crystal & system & method & remark & hole optical mass [m0] & bare plasma frequency ω$_p$ [eV] \\
\hline
Be-substituted AlP (F-43m, Al-site dopant fraction 6.25%, dopant concentration 1.5×10²¹ cm⁻³) & periodic array of neutral dopants, at the undoped r2SCAN lattice, no spin-orbit coupling & r2SCAN & the same calculation in HSE06 missed its lab check & 0.659 & 1.78 \\